Q: What does transition-state theory on rev-vdW-DF2//r²SCAN+rVV10 (no better than guessing on published processes) give for the initial uptake of tetrakis(dimethylamido)hafnium after the inhibitor butylphosphonic acid (100 Pa; a layer with a one-molecule gap in each cell wherever it stays) on native copper oxide, modeled as Cu2O(100) with 5.6 bridging OH groups per nm², versus amorphous HfO2 with 6.7 OH groups per nm² (precursor at 10 Pa) (remark: this method missed its lab check on sticking probabilities; first steps on ideal surfaces, not a film's selectivity; one patch of a glass that a learned potential made; the limits are for a further step that takes 1 s or no time; this approach missed its lab check on selectivity; uptake on HfO2 may be too high; uptake on oxidised Cu is rough)?
A: The lower limit of log10 of the uptake rate on oxidised Cu over that on HfO2 at 150 °C is -32.7, the lower limit of log10 of the uptake rate on oxidised Cu over that on HfO2 at 250 °C is -28.1, the lower limit of log10 of the uptake rate on oxidised Cu over that on HfO2 at 350 °C is -23.9, the upper limit of log10 of the uptake rate on oxidised Cu over that on HfO2 at 150 °C is -29.8, the upper limit of log10 of the uptake rate on oxidised Cu over that on HfO2 at 250 °C is -23.9 and the upper limit of log10 of the uptake rate on oxidised Cu over that on HfO2 at 350 °C is -19.8.